{"formula": "interstitial H near the interface of orthorhombic Hf0.5Zr0.5O2(100) on amorphous Al2O3", "case": "3.6 Å into the amorphous Al2O3 from interface 1, bonded to 1 O at charge +1, bonded to 2 Al at charge -1", "xc": "DFT-HSE06", "remark": "one site in one model; this method missed its lab check", "isotropic part of the 1H hyperfine tensor at the atom with the largest spin, charge state 0 [MHz]": 1038.4}
{"formula": "B on Si's site with added H near the interface of pseudomorphic Si0.75Ge0.25 on Si(001)", "case": "z = 0.7 Å into Si0.75Ge0.25, with z = 0 at interface 1", "xc": "DFT-HSE06", "remark": "one site in one model; the passivant doesn't stay bonded at the defect; this method missed its lab check", "isotropic part of the 1H hyperfine tensor at the atom with the largest spin, charge state -1 [MHz]": 495.4}